## Ti4MnCo5 (space group P4/mmm), (110) surface, 8.3 Å film
DFT-PBEsol results
surface energy σ: 2.13 J m⁻²